Calculated properties

4 ML MoSe2 with layer sequence (AbA)(BcB)(CaC)(AbA), sites lettered from the bottom, anions in capitals
functional: r2SCAN+rVV10
remark: not checked against measurements
wavefunction weight on layer 1 from the bottom at the conduction band edge Ec: 28 %
wavefunction weight on layer 2 from the bottom at the conduction band edge Ec: 42 %
wavefunction weight on layer 3 from the bottom at the conduction band edge Ec: 24 %
wavefunction weight on layer 4 from the bottom at the conduction band edge Ec: 6 %